Computed values

| Crystal | Space group | Case | Method | Remark | Zero phonon line (electron capture at charge -2) [eV] | Relaxation energy (electron capture at charge -2) [eV] | Mean phonon energy (electron capture at charge -2) [meV] | Lower bound on the Huang Rhys factor (electron capture at charge -2) | Classical barrier to nonradiative capture (electron capture at charge -2) [eV] | Emission peak if radiative (electron capture at charge -2) [eV] |
|---|---|---|---|---|---|---|---|---|---|---|
| Sc₂WO₆ | P4₂/mnm, tetragonal | Sc antisite on the W site (ScW) | r²SCAN with HSE06 band edges | further charges may be stable | 2.99 | 1.02 | 58 | 17.6 | 0.96 | 1.97 |